At the DFT (PBEsol) level, V$_{6}$Mo (R$\bar{3}$) (-3% (0001) biaxial strain) shows a minimum optical phonon frequency ω$_{min}$ at the Γ point (imaginary modes negative) of 151.5 1/cm. At the r2SCAN+rVV10 level, TlTeH (P-1) (remark: doubtful: the result may have an error that comes from the set-up or the analysis) shows a minimum optical phonon frequency ω$_{min}$ at the Γ point (imaginary modes negative) of -78.68 1/cm. At the PET-OMat-S (machine-learned potential) level, W$_{3}$VC$_{4}$ (P$\bar{6}$m2) shows a minimum optical phonon frequency ω$_{min}$ at the Γ point (imaginary modes negative) of 100.8 1/cm. According to PET-OMat-S (machine-learned potential), LiZnP (P4/nmm) has a minimum optical phonon frequency ω$_{min}$ at the Γ point (imaginary modes negative) of 112.5 1/cm. According to r2SCAN meta-GGA, CoRuAg (I4mm) has a minimum optical phonon frequency ω$_{min}$ at the Γ point (imaginary modes negative) of 109.9 1/cm. According to r2SCAN meta-GGA, TaAl$_{2}$ (Cmmm) has a minimum optical phonon frequency ω$_{min}$ at the Γ point (imaginary modes negative) of 121.7 1/cm. At the r2SCAN meta-GGA level, Ca$_{2}$AgCuP$_{2}$ (P$\bar{6}$m2) shows a minimum optical phonon frequency ω$_{min}$ at the Γ point (imaginary modes negative) of 74.75 1/cm. At the SevenNet-l3i5 (machine-learned potential) level, Mg$_{2}$LaZn$_{2}$ (I4/mmm) (-2% (110) biaxial strain) shows a minimum optical phonon frequency ω$_{min}$ at the Γ point (imaginary modes negative) of 56.84 1/cm. According to PET-MAD-S 1.6 (machine-learned potential), Zn$_{4}$SeSPo$_{2}$ (I$\bar{4}$) (+3% [110] uniaxial strain, lateral dimensions fixed) has a minimum optical phonon frequency ω$_{min}$ at the Γ point (imaginary modes negative) of 53.75 1/cm. According to DFT (PBEsol), PtNiGeSi (Pmm2) (at p = 2.5 GPa) has a minimum optical phonon frequency ω$_{min}$ at the Γ point (imaginary modes negative) of 131.0 1/cm. According to HSE06 hybrid DFT, LaSc$_{2}$Cu (P4mm) has a minimum optical phonon frequency ω$_{min}$ at the Γ point (imaginary modes negative) of 77.05 1/cm. At the DFT (PBEsol) level, AlB$_{3}$P$_{2}$As$_{2}$ (P3m1) (-1% (0001) biaxial strain) shows a minimum optical phonon frequency ω$_{min}$ at the Γ point (imaginary modes negative) of 59.80 1/cm. At the DFT (PBEsol) level, Ni$_{3}$Ge (P6$_{3}$/mmc) (uniaxial [1$\bar{1}$00] strain of -2.4%) shows a minimum optical phonon frequency ω$_{min}$ at the Γ point (imaginary modes negative) of 56.10 1/cm. According to DFT (PBEsol), In4Al3P2Sb5 (R3m) (on the lattice of In4Al3As2Sb5) has a minimum optical phonon frequency ω$_{min}$ at the Γ point (imaginary modes negative) of 23.47 1/cm. At the DFT (PBEsol) level, RbAuC$_{2}$ (P4/mmm) (uniaxial [001] strain of -4.5%) shows a minimum optical phonon frequency ω$_{min}$ at the Γ point (imaginary modes negative) of 32.50 1/cm, a mean high-frequency relative permittivity of 4.775 and a direction-averaged n(0) of 2.185. At the DFT (PBEsol) level, Sn$_{2}$CP$_{4}$ (Aea2) shows a minimum optical phonon frequency ω$_{min}$ at the Γ point (imaginary modes negative) of 37.56 1/cm. According to r2SCAN meta-GGA, Zr3N2 (R-3m) (-1.2% uniaxial strain along [1-100]) has a minimum optical phonon frequency ω$_{min}$ at the Γ point (imaginary modes negative) of 102.7 1/cm. At the DFT (PBEsol) level, BeCdZn$_{2}$S$_{4}$ (R3m) ((0001) in-plane biaxial strain of +3%, no out-of-plane cell relaxation) shows a minimum optical phonon frequency ω$_{min}$ at the Γ point (imaginary modes negative) of 46.48 1/cm, a mean high-frequency relative permittivity of 5.992, a direction-averaged n(0) of 2.448 and a birefringence n$_{∥}$ − n$_{⊥}$ relative to the optic axis of 0.015. At the HSE06 hybrid DFT level, ScIn$_{3}$Ga$_{2}$N$_{6}$ (P3m1) shows a minimum optical phonon frequency ω$_{min}$ at the Γ point (imaginary modes negative) of 52.48 1/cm. Experiment gives CdS (P63mc) an electronic permittivity of 5.27 (298 K) and a refractive index of 2.44. According to r2SCAN+D3(BJ)-ATM, greenockite (CdS) has a minimum optical phonon frequency ω$_{min}$ at the Γ point (imaginary modes negative) of 40.99 1/cm, a mean high-frequency relative permittivity of 5.393 and a direction-averaged n(0) of 2.322. According to PET-OMAD-S (machine-learned potential), NbInSn (Cmcm) has a minimum optical phonon frequency ω$_{min}$ at the Γ point (imaginary modes negative) of 69.23 1/cm. At the DFT-LDA level, ScGe$_{2}$ (Cmcm) (uniaxial [001] strain of +3.6%) shows a minimum optical phonon frequency ω$_{min}$ at the Γ point (imaginary modes negative) of 84.99 1/cm. According to r2SCAN meta-GGA, Sr3BSbO3 (P63/mmc) has a minimum optical phonon frequency ω$_{min}$ at the Γ point (imaginary modes negative) of 60.38 1/cm, an average lattice thermal conductivity at room temperature of 2.994 W/(m·K), a lattice thermal conductivity perpendicular to the c axis at room temperature of 3.010 W/(m·K), a κ$_{L}$,c(300 K) of 2.961 W/(m·K) and an isotopically pure lattice thermal conductivity κ$_{pure}$ at room temperature, averaged over x, y and z of 3.037 W/(m·K). According to rigid-ion Morse (force field), rock-salt CaO (Fm-3m) (-3% uniaxial strain along [110]) has a minimum optical phonon frequency ω$_{min}$ at the Γ point (imaginary modes negative) of 381.4 1/cm.